1. TaMo4CN4 (P3m1, no. 156): PBEsol+SOC density of states within about 0.4 eV of the Fermi energy 0.397 states/eV per atom
2. Hf4NiGe (I422, no. 97), neutral antisite germanium on the nickel sublattice, supercell size: 24 atoms: SCAN+rVV10 density of states within about 0.4 eV of the Fermi energy 0.910 states/eV per atom
3. V5Se4 (I4/m, no. 87), vanadium-site lutetium (12-fold site), site fraction 1/15: MS1 density of states within about 0.4 eV of the Fermi energy 0.667 states/eV per atom
4. bcc V, substitutional platinum atom, Pt doping level: 6.25%: WC density of states within about 0.4 eV of the Fermi energy 1.359 states/eV per atom
5. Mg2AgGa8 (P4/mmm, no. 123), neutral antisite silver on the gallium sublattice (site 2 of 3), supercell size: 33 atoms: HSE06 density of states within about 0.4 eV of the Fermi energy 0.309 states/eV per atom
6. YRuCo2Ga4 (R-3m), Zn substituting for Ga (13-fold site), 1 in 16: r2SCAN density of states within about 0.4 eV of the Fermi energy 0.566 states/eV per atom
7. YRu2Zn2C (P4/mmm, no. 123), zinc-site indium, In doping level: 25%: PBEsol density of states within about 0.4 eV of the Fermi energy 0.410 states/eV per atom
8. MgW2O6 (Pmn2_1, no. 31), magnesium-site calcium, site fraction 1/4: OFR2 density of states within about 0.4 eV of the Fermi energy 0.287 states/eV per atom
9. Ca2Ga7Ge (P-4m2, no. 115), neutral interstitial gallium, supercell size: 30 atoms: r2SCAN density of states within about 0.4 eV of the Fermi energy 0.287 states/eV per atom
10. TaNbV2Ni12 (Fmm2, no. 42): SCAN+rVV10 density of states within about 0.4 eV of the Fermi energy 0.727 states/eV per atom
11. PtAgBi2 (P-3m1, no. 164): AM05 density of states within about 0.4 eV of the Fermi energy 0.383 states/eV per atom
12. Y3Cu2Ag (P4/mmm, no. 123): PBEsol density of states within about 0.4 eV of the Fermi energy 0.744 states/eV per atom, VRH shear modulus G 34.15 GPa, Young's modulus (Voigt–Reuss–Hill average) 89.28 GPa, C11 114.2 GPa, C12 57.63 GPa, C13 58.38 GPa